Simulation summary

We ran r2SCAN meta-GGA on orthorhombic WMoGeSi3 [Amm2, No. 38] and found that its ΔHf is -0.26 eV per atom.
We ran r2SCAN meta-GGA on trigonal ZrNb3Si2C6 [P3m1, No. 156] and found that its ΔHf is -0.12 eV per atom.